DFT results

[DFT (r2SCAN)] Zr4CN3 in C2/m, #12, S_N center (site 2 of 2), 8.33% S doping (remark: doubtful: the average over energy may be far from the value at the Fermi level itself, and can even change the other way): density of states within about 0.4 eV of the Fermi level = 0.267 states/eV per atom
[TPSS] HfZrCo2Ni2Si4 in C2/m: density of states within about 0.4 eV of the Fermi level = 0.647 states/eV per atom
[DFT (r2SCAN)] RhNb in P4/mmm, #123: density of states within about 0.4 eV of the Fermi level = 0.844 states/eV per atom
[PW91] face-centered cubic platinum: density of states within about 0.4 eV of the Fermi level = 1.563 states/eV per atom, shear modulus (Hill average) = 52.46 GPa, Young's modulus (Hill average) = 147.0 GPa, elastic constant C11 = 303.2 GPa, elastic constant C12 = 219.5 GPa, elastic constant C44 = 60.97 GPa [lab value: shear modulus 64 GPa (approximate, sample dependent), Young's modulus 170 GPa (fcc), C11 347 GPa (fcc), C12 250.7 GPa (cubic, single crystal), C44 76.5 GPa (fcc)]
[DFT (PBE)] Nb5TaP6 in Imm2, #44: density of states within about 0.4 eV of the Fermi level = 0.257 states/eV per atom
[DFT (PBEsol)] Cu2Pt3Co in P3m1, #156, Ir_Pt center (next to 3 Co and 9 Pt), 16.7% Ir doping: density of states within about 0.4 eV of the Fermi level = 0.842 states/eV per atom, spin polarisation near the Fermi level = -23.73 %, net spin moment of the cell = 4.044 μB, largest spin moment on one atom = 1.829 μB
[DFT (PBE)] rock-salt titanium nitride in Fm-3m, #225, S_N center, 1 of 16 replaced: density of states within about 0.4 eV of the Fermi level = 0.410 states/eV per atom
[optB88-vdW] palladium diselenide in Pbca, #61, V_Se (q = 0) center, periodic cell with 24 atoms: density of states within about 0.4 eV of the Fermi level = 0.582 states/eV per atom
[PBE+D3(BJ)] HfTaSe3Te in Pm, Cl substituting for Se (site 4 of 6), 1 in 12: density of states within about 0.4 eV of the Fermi level = 0.447 states/eV per atom
[DFT (PBEsol)] zinc silicon phosphide in P3m1, #156: density of states within about 0.4 eV of the Fermi level = 0.209 states/eV per atom
[optB86b-vdW] C15 BiAu2, V_Bi (q = 0) center, periodic cell with 24 atoms (remark: doubtful): density of states within about 0.4 eV of the Fermi level = 0.336 states/eV per atom
[DFT (PBEsol)] SnGe2Si5 in P3m1, #156, Ga_Ge center (next to 1 Ge and 3 Si), 1 of 8 replaced: density of states within about 0.4 eV of the Fermi level = 0.099 states/eV per atom
[DFT (r2SCAN)] V3Al3C4O4 in Pm, #6, Vac_V (q = 0) center (next to 2 C and 3 O), periodic cell with 28 atoms: density of states within about 0.4 eV of the Fermi level = 0.112 states/eV per atom, spin polarisation near the Fermi level = 46.60 %, net spin moment of the cell = 2.995 μB, largest spin moment on one atom = 0.969 μB
[DFT (PBEsol)] Al6AgCo3Ru2 in P-3m1, #164: density of states within about 0.4 eV of the Fermi level = 0.494 states/eV per atom, spin polarisation near the Fermi level = -3.64 %, largest spin moment on one atom = 0.412 μB
[r²SCAN+SOC] Zr2Hf3N5 in R-3m, #166, Hf_Zr (q = 0) center, periodic cell with 30 atoms: density of states within about 0.4 eV of the Fermi level = 0.292 states/eV per atom
[DFT (r2SCAN)] CsAgF3 in I4/mcm, K substituting for Cs, 1 in 6: density of states within about 0.4 eV of the Fermi level = 0.252 states/eV per atom
[DFT (LDA)] B2CTe in R3m: density of states within about 0.4 eV of the Fermi level = 0.206 states/eV per atom
[DFT (PBEsol)] A7 antimony: density of states within about 0.4 eV of the Fermi level = 0.222 states/eV per atom
[DFT (PBEsol)] Ga3In3LuMg in P-4m2, #115: density of states within about 0.4 eV of the Fermi level = 0.430 states/eV per atom
[DFT (PBEsol)] Ti2Hf2CN3 in R-3m, #166: density of states within about 0.4 eV of the Fermi level = 0.314 states/eV per atom
[DFT (PBEsol)] Al4AgNiCo2 in Pmmm, #47, Au_Co center (site 1 of 2), 25% Au doping: density of states within about 0.4 eV of the Fermi level = 0.453 states/eV per atom, spin polarisation near the Fermi level = -14.73 %, net spin moment of the cell = 1.535 μB, largest spin moment on one atom = 0.645 μB
[DFT (r2SCAN)] Ti3CN2 in C2/m, neutral Ti vacancy (site 1 of 2), 30-atom cell: density of states within about 0.4 eV of the Fermi level = 0.259 states/eV per atom
[DFT (PBEsol)] SbGe2 in P2, #3: density of states within about 0.4 eV of the Fermi level = 0.443 states/eV per atom
[r²SCAN+rVV10] Nb2Mo2S5Se3 in P3m1 (remark: doubtful): density of states within about 0.4 eV of the Fermi level = 0.359 states/eV per atom
[PW91] SiSn in Pmma, #51, S_Sn center, 1 of 16 replaced: density of states within about 0.4 eV of the Fermi level = 0.151 states/eV per atom
[DFT (PBEsol)] NiHf6Sb2 in P31m, #157, Ge_Sb center, 1 of 6 replaced: density of states within about 0.4 eV of the Fermi level = 0.671 states/eV per atom
[DFT (PBEsol)] Si4GeSn3 in P2, neutral Ge vacancy, 32-atom cell: density of states within about 0.4 eV of the Fermi level = 0.209 states/eV per atom
[DFT (r2SCAN)] Al7CuLa2 in P4mm, #99, Ba_La center (next to 16 Al), 10% Ba doping: density of states within about 0.4 eV of the Fermi level = 0.306 states/eV per atom
[DFT (r2SCAN)] Nb2TaSb in Ama2, #40: density of states within about 0.4 eV of the Fermi level = 0.491 states/eV per atom, energy of mixing from Nb3Sb and Ta3Sb in the Pm-3n structure = 0.642 meV/atom
[DFT (PBEsol)] Li4Au2SiSn in R3m, #160, V_Au (q = 0) center (11-fold site), periodic cell with 32 atoms: density of states within about 0.4 eV of the Fermi level = 0.266 states/eV per atom
[DFT (r2SCAN)] Zr2HfN3 in I4/mmm, #139, P_N center (next to 1 Hf and 5 Zr), 1 of 15 replaced: density of states within about 0.4 eV of the Fermi level = 0.305 states/eV per atom
[DFT (LDA)] Ga4In2AsSb5 in Pm, #6: density of states within about 0.4 eV of the Fermi level = 0.081 states/eV per atom